Simulation summary

With HSE, we obtain for PrBO3 (C2/c) a crystallographic density D$_{x}$ of 5.42 g/cm³ and an energy above the lowest-energy combination of other phases of -86 meV per atom.

With r2SCAN+rVV10, we obtain for Cs2Cd2Te3 (P41212) a crystallographic density D$_{x}$ of 5.03 g/cm³, an energy above the lowest-energy combination of other phases of 61 meV per atom and a cohesive energy of the solid of 2.56 eV per atom.

Calculations on Lu$_{3}$GeS$_{2}$ (#71) with r²SCAN yield a crystallographic density D$_{x}$ of 8.75 g/cm³, an energy above the lowest-energy combination of other phases of -10 meV per atom, a cohesive energy of the solid of 5.59 eV per atom and a D(E$_{F}$) of 0.23 per eV per atom.

Calculations on zinc indium nitride (ZnIn$_{5}$N$_{6}$) (#157) with r2SCAN+rVV10 yield a crystallographic density D$_{x}$ of 6.75 g/cm³, a cohesive energy of the solid of 3.66 eV per atom and a D(E$_{F}$) of 0.335 per eV per atom.

Calculations on lead bismuth selenide (Pb$_{2}$Bi$_{7}$Se) (#160) with r2SCAN+rVV10 yield a crystallographic density D$_{x}$ of 9.51 g/cm³, an energy above the lowest-energy combination of other phases of 72 meV per atom, a cohesive energy of the solid of 2.74 eV per atom and a D(E$_{F}$) of 0.31 per eV per atom.

Calculations on SnHgNaRbTe$_{4}$ (#82) with r²SCAN yield a crystallographic density D$_{x}$ of 5.00 g/cm³, an energy above the lowest-energy combination of other phases of 23 meV per atom and a cohesive energy of the solid of 2.44 eV per atom.

Calculations on PaN (Fm-3m) with r²SCAN yield a crystallographic density D$_{x}$ of 13.46 g/cm³, an energy above the lowest-energy combination of other phases of -160 meV per atom, a cohesive energy of the solid of 7.32 eV per atom and a D(E$_{F}$) of 0.55 per eV per atom.

With r2SCAN+U, we obtain for WSiO$_{4}$ (#141) (no spin) a crystallographic density D$_{x}$ of 7.23 g/cm³.

Calculations on Mg3Si(BO3)2(CO3)2 (R-3) with r²SCAN yield a crystallographic density D$_{x}$ of 3.23 g/cm³, an energy above the lowest-energy combination of other phases of 37 meV per atom and a cohesive energy of the solid of 6.06 eV per atom.

With r²SCAN, we obtain for hafnium nitride (Hf$_{27}$N$_{26}$) (#225) a crystallographic density D$_{x}$ of 13.76 g/cm³, an energy above the lowest-energy combination of other phases of 37 meV per atom, a cohesive energy of the solid of 7.44 eV per atom and a D(E$_{F}$) of 0.29 per eV per atom.

With r²SCAN, we obtain for the Mo-Cu-Ga compound MoCu$_{3}$Ga$_{3}$ (#146) a crystallographic density D$_{x}$ of 8.42 g/cm³, a cohesive energy of the solid of 3.57 eV per atom and a D(E$_{F}$) of 0.348 per eV per atom.

With r2SCAN+U, we obtain for FeTeO$_{3}$ (#62) a crystallographic density D$_{x}$ of 6.10 g/cm³ and an energy above the lowest-energy combination of other phases of 56 meV per atom.